Computed values

## Cl₆LaLiPb (space group P3̄1c)
r²SCAN+rVV10 results
number of electrons in occupied 3p states per Cl atom: 5.5
centre of gravity of the occupied Cl 3p states with respect to the top of the valence band: -1.71 eV

## ordered MoTe₁.₅S₀.₅ (space group P3m1)
r²SCAN+rVV10 results
number of electrons in occupied 3p states per S atom: 4.4
centre of gravity of the occupied S 3p states with respect to the top of the valence band: -4.02 eV

## B₆Ba₂MnO₁₂ (space group R3̄)
r²SCAN+U results
number of electrons in occupied 2p states per O atom: 5.0
centre of gravity of the occupied O 2p states with respect to the top of the valence band: -4.48 eV

## Mg₂Sr₂Zn (space group C2/c)
r2SCAN meta-GGA results
number of electrons in occupied 3d states per Zn atom: 10
normalized first moment of the occupied Zn 3d projected density of states about EF: -7.15 eV